Computed values

Task: estimate the HSE06 (partly with r2SCAN force constants) + T-matrix and Boltzmann transport result for Sn incorporated on the Ga sublattice (Sn_Ga) in wurtzite GaN (charge +1, defect conc. 1E20 cm-3, w/o free-carrier scattering) (remark: the same calculation in r2SCAN missed its lab check on dopants that give free carriers; the defect's scattering is probably a little low).
Answer: in-plane (⊥ c) lattice thermal conductivity at 300 K 165 W m⁻¹ K⁻¹ and lattice thermal conductivity along the c axis at 300 K 158 W m⁻¹ K⁻¹

Task: estimate the r2SCAN (VASP) result for Tl substituting for Si at an intrinsic stacking fault (ISF) on (111) in Si (Fd-3m) (charge state -1, relative to its bulk site) (remark: not checked against measurements).
Answer: E_seg (hexagonal stacking, 0.4 Å from the fault midplane) -0.120 eV, E_seg (hexagonal stacking, 2.8 Å from the fault midplane) -0.083 eV, E_site at d = 3.6 Å from the fault center (cubic layer) -0.026 eV, E_site at d = 5.9 Å from the fault center (cubic layer) 0.006 eV and E_site at d = 9.8 Å from the fault center (cubic layer) -0.001 eV

Q: What does RPBE on rescaled r2SCAN geometries give for migration of the I interstitial in Al2Cu (I4/mcm) (path involves Al kick-out, forming I_Al) (remark: not checked against measurements; the small cell strains the interstitial, raising its energy; the small cell strains the saddle, raising its energy; the whole cell distorts at a saddle, so it may depend much on the cell's size)?
A: The migration barrier for 3D diffusion without ZPE correction is 1.21 eV and the E_m for 3D diffusion (incl. r2SCAN ZPE) is 1.20 eV.

Q: What does HSE06 on r2SCAN geometries give for a Zn atom (bonded to 4 O; to 5 O without the defect; 2.36 Å from the defect) at an O vacancy (charge +2; the missing O was bonded to 3 Ga and 1 Zn; nearest metals Ga at 1.9 Å, Zn at 2.4 Å, Ga at 2.4 Å, Ga at 2.5 Å and Ga at 3.2 Å) in non-crystalline Ga-Zn oxide of metal composition Ga:Zn = 5:1 (remark: such values missed their lab check; a learned potential made the glass)?
A: The ⁶⁷Zn quadrupole coupling C_Q (eQV_zz/h) is -28.2 MHz.